Relaxed structures from a DFT study of the aqueous cleavage of the Zr-O bond of Zr(OH)3-OZr(OH)3 (a cluster model of ZrO2) by water; no further explicit waters, hydrolysis

They can include metastable forms and fragments. Learned potentials proposed many of the starting structures.

The reactants' complex (8 H, 8 O and 2 Zr atoms, singlet), relaxed in B3LYP-D4 in a continuum of water:
18
pbc="F F F"
O 0.002 0.171 -3.483
Zr -0.331 1.111 -1.761
O -0.242 3.074 -2.116
O -2.115 0.627 -0.938
O 0.885 0.58 -0.343
Zr 1.049 -0.67 1.212
O 1.115 0.046 3.095
O 3.002 -1.078 1.088
O 0.415 -2.565 0.909
O -1.246 -0.212 1.437
H 0.481 -0.66 -3.613
H -0.094 3.765 -1.454
H -2.857 0.205 -1.396
H 0.348 0.412 3.557
H 3.639 -1.2 0.372
H -0.527 -2.788 0.93
H -1.719 0.026 0.59
H -1.808 -0.842 1.913

The products' complex (8 H, 8 O and 2 Zr atoms, singlet), relaxed in B3LYP-D4 in a continuum of water:
18
pbc="F F F"
O 1.113 1.706 -0.231
Zr -0.818 1.854 0.085
O -1.239 0.886 1.792
O -1.387 3.745 0.134
O -1.754 0.814 -1.352
Zr 0.805 -2.026 -0.082
O -0.008 -1.572 1.652
O 2.35 -0.745 -0.308
O 1.369 -3.927 -0.26
O -0.485 -1.642 -1.531
H 1.645 0.873 -0.289
H -1.525 1.273 2.632
H -0.856 4.55 0.038
H -0.479 -0.716 1.806
H 3.097 -0.872 -0.912
H 1.459 -4.576 0.454
H -2.301 1.167 -2.07
H -0.986 -0.792 -1.557
